Compound  Space group  Functional  Result
Cu4 Nb1 Ti1  Immm  r²SCAN  a-axis resistivity at room temperature 29 μΩ·cm; 300 K resistivity in the b direction 13 μΩ·cm; ρc(300 K) 31 μΩ·cm
La3 N6 V2  I4/mmm  r²SCAN  a-axis resistivity at room temperature 50 μΩ·cm; ρc(300 K) 1000 μΩ·cm